{"formula": "monoclinic In₃AlAsSb₃", "sg": "C2", "case": "point defect Alᵢ⁰, 48-atom simulation cell", "xc": "DFT-HSE06", "calculated largest spacing between adjacent energy levels near the Fermi level [eV]": 0.216, "calculated gap between the highest occupied and lowest unoccupied levels [eV]": 0.000}